Calculated properties

Q: What does r2SCAN give for CrB-type VB (Cmcm)?
A: The r2SCAN square-wire resistivity ρ (w = 8 nm, T = 300 K) is 22.2 μΩ·cm.

Task: estimate the r2SCAN+rVV10 result for ZnPdO3 (C2/m).
Answer: shear modulus G 51 GPa and tensile modulus 138 GPa

Task: estimate the r2SCAN result for the B$_{2}$AsP (1 1 6) surface (I$\bar{4}$2d, tetragonal) (remark: may be polar).
Answer: surface energy γ 1.84 J/m2

Task: estimate the r2SCAN result for Nb$_{4}$Ba$_{2}$KO$_{12}$ (I4/mmm, tetragonal).
Answer: mean atomic volume 13.7 Å³ per atom